harmonic transition-state theory on r2SCAN+rVV10//rev-vdW-DF2 run on reaction Rh(C2H4)2(acac)* → Rh(C2H4)2* + acac* on Rh(211) precovered with 4.5 Si per nm², 1.78 nm² cell, acac: acetylacetonate (remark: the same calculation in rev-vdW-DF2 missed its lab check on clean surfaces' barriers; the slab's lower magnetic state isn't used; may be too fast, as any rise to the separated fragments isn't counted) finished: log₁₀ of the forward rate constant kf (s⁻¹) at 200 °C = 7.4, log₁₀ of the forward rate constant kf (s⁻¹) at 300 °C = 8.6, log₁₀ of the forward rate constant kf (s⁻¹) at 400 °C = 9.4, log10 of the reactive uptake coefficient per gas-surface collision at T = 300 °C = 0.0